Simulation summary

Compound  Symmetry  System  Functional  Result
Nb2Co3Cu  Ama2  (010) surface, 4.1 Å film  hybrid DFT (HSE06)  density of states within about 0.2 eV of the Fermi level 0.395 states/eV per atom; spin polarisation near the Fermi level -5.21 %; largest spin moment on one atom 2.075 μB
rhombohedral Ti2Au2C  R-3m  -  r2SCAN+SOC  density of states within about 0.2 eV of the Fermi level 0.419 states/eV per atom
orthorhombic MgNiIn  Pnma  (100) surface plane, 8.5 Å film  DFT (r2SCAN)  density of states within about 0.2 eV of the Fermi level 0.712 states/eV per atom
cubic TiMo3  Fm-3m  -  r2SCAN+SOC  density of states within about 0.2 eV of the Fermi level 0.777 states/eV per atom; mean Fermi velocity 5.674 10⁵ m/s